Simulation summary

With HSE06 ΔSCF on r2SCAN geometries, we obtain for an O atom (of a hydroxyl; neighbours Zn at 1.90 Å (which has 4 O), Zn at 2.06 Å (4 O), In at 2.32 Å (6 O); H at 1.008 Å; 1.01 Å from the defect) at interstitial H (charge +1; as a hydroxyl; nearest metals Zn at 2.4 Å, Zn at 2.6 Å, Zn at 2.8 Å, Ga at 2.9 Å and In at 3.0 Å) in a-In–Ga–Zn–O with cation ratio In:Ga:Zn = 1:1:2 (remark: a learned potential made the glass; includes a lasting rearrangement of the glass; without the cell's charged background, about 0.2 eV higher per unit of positive charge) an O 1s XPS binding energy shift vs. the mean over O atoms in the defect-free film of 1.51 eV. With HSE06 ΔSCF on r2SCAN geometries, we obtain for an O atom (neighbours Zn at 1.92 Å (which has 3 O), Zn at 1.99 Å (4 O), Zn at 2.00 Å (4 O), Zn at 2.06 Å (3 O); 2.91 Å from the defect) at an O vacancy holding two H (charge 0; as two H on metals; the missing O was bonded to 2 Ga and 1 Zn; nearest metals Ga at 1.8 Å, Zn at 2.0 Å, Ga at 2.8 Å, Zn at 3.2 Å and Zn at 3.3 Å) in amorphous Ga-Zn oxide (Ga:Zn = 1:5) (remark: not checked against measurements; a learned potential made the glass; includes a lasting rearrangement of the glass) an O 1s XPS binding energy shift vs. the mean over O atoms in the defect-free film of 0.65 eV. Calculations on an O atom (bonded to 2 Al at 1.78 to 1.82 Å and 1 Zn at 1.88 Å; bonded to the added Al; 1.2 Å into the amorphous HfO2 from the interface) at an O vacancy with 2 Al in place of 2 Hf beside it (charge 0; 1.1 Å into the amorphous HfO2 from the interface) in a stack of a-HfO<sub>2</sub>/a-In<sub>3</sub>GaZn<sub>2</sub>O<sub>8</sub> stack with PBEsol ΔSCF on HSE06 geometries (remark: atoms' shifts narrowly missed their lab check; one small model of the interface; includes a wider rearrangement of the stack; atoms move off their sites) yield an O 1s BE shift vs. the same atom without the defect of -0.15 eV, an initial-state component of the O 1s CLS vs. the same atom in the defect-free cell of -0.74 eV and a contribution of final-state screening to the oxygen 1s XPS shift compared with the same atom without the defect of 0.59 eV. Calculations on a nearest-neighbor Mg<sub>Ti</sub>–Ga<sub>Ti</sub> pair in rutile (titanium dioxide) (charge -3, atom: O with 1 Ti at 1.79 Å, 1 Ga at 1.93 Å and 1 Mg at 2.02 Å, 1.9 Å from the defect) with HSE06 ΔSCF on r2SCAN geometries (remark: such values missed their lab check) yield an O 1s binding energy shift with respect to the pristine bulk of -0.31 eV. With RPBE ΔSCF on r2SCAN+rVV10 geometries, we obtain for an O atom (bonded to 3 Al of the surface) of reacted N2O (split into N2 (with no bond to the surface) and O (on Al)) on bare (111)-oriented aluminum surface (adsorption density 0.91 nm⁻²) (remark: not checked against measurements; other products may be lower) an O 1s binding energy shift relative to O bonded to N in gas-phase N<sub>2</sub>O (work function of the adsorbate-free surface added) of -6.83 eV. With r2SCAN ΔSCF, we obtain for an O atom (neighbours Ga at 1.78 Å (which has 4 O), Ga at 1.85 Å (5 O), Ga at 2.03 Å (5 O)) in amorphous indium gallium oxide with an atomic In:Ga ratio of 1:5 (sample 3, generated by quenching, no defect introduced) (remark: not checked against measurements; a learned potential made the glass) an O 1s XPS binding energy shift vs. the mean over O atoms in the defect-free film of 0.21 eV. Calculations on an O atom (bonded to 3 Hf at 1.99 to 2.27 Å; 3.3 Å from the defect's centre; 4.3 Å into the amorphous Hf0.5Zr0.5O2 from the interface) at interstitial H (charge -2; spin moment 1 μB; 4.5 Å into the amorphous Hf0.5Zr0.5O2 from the interface) in a stack of amorphous Hf0.5Zr0.5O2 on amorphous SiO2 with PBEsol ΔSCF on HSE06 geometries (remark: atoms' shifts narrowly missed their lab check; one small model of the interface; the mean of any spin-split line; includes a wider rearrangement of the stack) yield an O 1s core-level shift with respect to the mean binding energy in the interior of a-Hf<sub>0.5</sub>Zr<sub>0.5</sub>O<sub>2</sub> without the defect of -0.63 eV. Calculations on an O atom (neighbours Ga at 1.79 Å (which has 4 O), Ga at 1.88 Å (5 O), Ga at 1.99 Å (5 O); 1.44 Å from the defect) at an O vacancy (charge +2; the missing O was bonded to 3 Ga; nearest metals Ga at 1.6 Å, Ga at 2.1 Å, Ga at 2.2 Å, Ga at 3.1 Å and Ga at 3.3 Å) in amorphous Ga<sub>2</sub>O<sub>3</sub> (a-Ga<sub>2</sub>O<sub>3</sub>) with LAK ΔSCF on r2SCAN geometries (remark: not checked against measurements; a learned potential made the glass; includes a lasting rearrangement of the glass; without the cell's charged background, about 0.2 eV higher per unit of positive charge) yield an O 1s XPS binding energy shift vs. the mean over O atoms in the defect-free film of 0.28 eV. With r2SCAN ΔSCF, we obtain for an O atom (neighbours In at 2.06 Å (which has 6 O), In at 2.18 Å (6 O), In at 2.24 Å (6 O), In at 2.48 Å (5 O); 2.58 Å from the defect) at an O vacancy holding one H (charge +1; as H on metal; the missing O was bonded to 2 In and 1 Ga; nearest metals Ga at 1.9 Å, In at 2.1 Å, In at 2.7 Å, In at 3.3 Å and In at 3.5 Å) in amorphous In-Ga oxide (In:Ga = 2:1) (remark: not checked against measurements; a learned potential made the glass; without the cell's charged background, about 0.2 eV higher per unit of positive charge) an O 1s XPS binding energy shift vs. the mean over O atoms in the defect-free film of 0.15 eV. With r2SCAN ΔSCF, we obtain for an O atom (neighbours Ga at 1.85 Å (which has 5 O), Ga at 1.89 Å (5 O), Zn at 2.18 Å (4 O); 2.87 Å from the defect) at an O vacancy holding one H (charge -1; as H on metal; the missing O was bonded to 1 In, 1 Ga and 1 Zn; nearest metals In at 1.8 Å, Zn at 2.1 Å, Ga at 2.3 Å, In at 3.2 Å and In at 3.3 Å) in amorphous In-Ga-Zn oxide (In:Ga:Zn = 2:3:1) (remark: not checked against measurements; a learned potential made the glass; it may ionize in a larger cell; metals trap two of the electrons, and in HSE06 such forms are almost never as stable as charge +1; includes a lasting rearrangement of the glass; without the cell's charged background, about 0.2 eV higher per unit of positive charge) an O 1s XPS binding energy shift vs. the mean over O atoms in the defect-free film of -0.29 eV. Calculations on an O atom (bonded to 2 Hf at 2.12 to 2.23 Å and 2 Zr at 2.20 to 2.33 Å; 3.2 Å from the defect's centre; 4.0 Å into the orthorhombic Hf0.5Zr0.5O2 from the electrode's outer plane that the polarization points towards) at interstitial O (1.9 Å into the orthorhombic Hf0.5Zr0.5O2 from the electrode's outer plane that the polarization points towards) in a stack of W(001)/Hf<sub>0.5</sub>Zr<sub>0.5</sub>O<sub>2</sub> (orthorhombic)/W(001) + 6.0 O/nm² with r2SCAN ΔSCF (remark: atoms' shifts narrowly missed their lab check; one small model of the interface; the stack has a lower, rebuilt form; includes a wider rearrangement of the stack; the shift's zero is unsure by a few tenths of an eV) yield an oxygen 1s binding-energy shift relative to the mean line of defect-free orthorhombic Hf<sub>0.5</sub>Zr<sub>0.5</sub>O<sub>2</sub> atoms 3 to 5.5 Å from the metal of -0.06 eV. Calculations on a nearest-neighbor V<sub>O</sub>–V<sub>O</sub> pair in cubic yttrium oxide (space group Ia-3) (charge 0, atom: O with 4 Y at 2.27 to 2.30 Å, 2.9 Å from the defect) with HSE06 ΔSCF on r2SCAN geometries (remark: such values missed their lab check) yield an O 1s binding energy shift with respect to the pristine bulk of -0.06 eV.